DFT results

At the r2SCAN level, MnScSi (space group #62) shows a twist of the spin spiral of 196 ° per nm, a period of the spin spiral of 18 Å and an angle from collinear of the spiral's nearest spins that turn of 76 °.
According to r²SCAN+U, β-manganese(IV) oxide (space group #136) has a twist of the spin spiral of 239 ° per nm, a period of the spin spiral of 15 Å and an angle from collinear of the spiral's nearest spins that turn of 69 °.
At the r2SCAN level, InO₄Ru (space group #13) (remark: with a gain too small to trust) shows a twist of the spin spiral of 125 ° per nm, a period of the spin spiral of 29 Å and an angle from collinear of the spiral's nearest spins that turn of 26 °.
At the r2SCAN level, LiMnPbS₅Ta₂ (space group #156) shows a twist of the spin spiral of 711 ° per nm, a period of the spin spiral of 5 Å and an angle from collinear of the spiral's nearest spins that turn of 60 °.
According to r²SCAN+U, F₆FeMo (space group #74) has a twist of the spin spiral of 256 ° per nm, a period of the spin spiral of 14 Å and an angle from collinear of the spiral's nearest spins that turn of 85 °.
At the r²SCAN+rVV10 level, CrRb₂Se₂ (space group #71) (remark: with a gain too small to trust) shows a twist of the spin spiral of 133 ° per nm, a period of the spin spiral of 27 Å and an angle from collinear of the spiral's nearest spins that turn of 52 °.
According to r²SCAN+U, nickel rhodite (space group #74) (remark: with a gain too small to trust) has a twist of the spin spiral of 223 ° per nm, a period of the spin spiral of 16 Å and an angle from collinear of the spiral's nearest spins that turn of 76 °.
According to r2SCAN, distorted inverse spinel lithium copper vanadate (remark: with a gain too small to trust) has a twist of the spin spiral of 249 ° per nm, a period of the spin spiral of 14 Å and an angle from collinear of the spiral's nearest spins that turn of 71 °.
At the r2SCAN level, AsGdO₃ (space group #194) (remark: with a gain too small to trust) shows a twist of the spin spiral of 651 ° per nm, a period of the spin spiral of 6 Å and an angle from collinear of the spiral's nearest spins that turn of 60 °.
According to r²SCAN+rVV10, Cd₃Fe₂Li₅Mn₂Rb₇S₁₄ (space group #8) has a twist of the spin spiral of 378 ° per nm, a period of the spin spiral of 10 Å and an angle from collinear of the spiral's nearest spins that turn of 76 °.